Computed values

Crystal & Symmetry & Method & Formation enthalpy [eV atom⁻¹] \\
\hline
GaIrTi & Pnma & r2SCAN meta-GGA & -0.76 \\